Simulation summary

## diamond cubic Si (space group Fd-3m), W on Si's site, charge -1, 1 unpaired electron
r2SCAN meta-GGA results
remark: sensitive to a small gap between the defect's levels
on-site force constant of W (softest direction): 17.3 eV/Å²
on-site force constant of W (intermediate direction): 18.8 eV/Å²
on-site force constant of W (stiffest direction): 18.8 eV/Å²

## cubic diamond (carbon), W on a lattice site, defect charge -1, spin magnetic moment 1 μ_B
HSE06 hybrid DFT results
remark: rough, as its electronic state depends on the k-points; the force constants are rough
on-site force constant of W (softest direction): 49.3 eV/Å²
on-site force constant of W (intermediate direction): 53.5 eV/Å²
on-site force constant of W (stiffest direction): 54.5 eV/Å²